PBEsol predicts that tetragonal Ba2Hg [I4/mmm] has a net spin moment of 0.0 Bohr magnetons per atom. r2SCAN gives monoclinic BePO2N(11-1) surface [Cc] a specific surface energy of 1.6 J m-2.